{"formula": "cubic Y2O3", "sg": "#206", "case": "(Vac(O) + Al(Y)) complex, charge -2, on the Y site with 6 O at 2.25 to 2.33 Å, atom: Y with 5 O at 2.24 to 2.44 Å, 2.2 Å from the defect", "xc": "PBEsol ΔSCF on r2SCAN geometries", "remark": "such values missed their lab check, which had only other elements", "Y 3d core-level shift relative to the same site in the perfect crystal [eV]": -1.24, "ΔE_B(Y 3d) relative to the perfect-crystal Y site average [eV]": -1.26}
{"formula": "HfSiO4", "sg": "I41/amd", "case": "P on Si's site next to Y on Hf's site, charge 0, atom: Y with 8 O at 2.22 to 2.43 Å, part of the defect", "xc": "HSE06 ΔSCF on r2SCAN geometries", "remark": "such values missed their lab check, which had only other elements", "Y 3d core-level binding energy shift relative to substitutional Y on the Hf site in charge state -1 [eV]": 0.49}
{"formula": "HfZrO4", "sg": "#7", "case": "(Y(Zr) + Al(Hf)) complex, polar orthorhombic phase, Hf and Zr in alternate (001) planes, charge -2, atom: Y with 8 O at 2.13 to 3.04 Å, part of the defect", "xc": "HSE06 ΔSCF on r2SCAN geometries", "remark": "such values missed their lab check, which had only other elements", "Y 3d core-level binding energy shift relative to substitutional Y on the Hf site in charge state -1 [eV]": -0.03}